Calculated properties

amorphous In-Ga-Zn-O (In:Ga:Zn = 2:3:1), O atom (of a hydroxyl; neighbours Ga at 1.88 Å (which has 4 O), In at 2.22 Å (5 O); H at 0.978 Å; 0.98 Å from the defect) at interstitial H (charge +1; as a hydroxyl; nearest metals Ga at 2.3 Å, Zn at 2.5 Å, In at 2.6 Å, Ga at 3.0 Å and In at 3.2 Å)
functional: r2SCAN with half a core hole
remark: such values missed their lab check; a learned potential made the glass
O K-edge XAS onset shift vs. the same atom in the defect-free structure: 2.01 eV
O K-edge absorption centroid shift relative to the same atom without the defect: 0.95 eV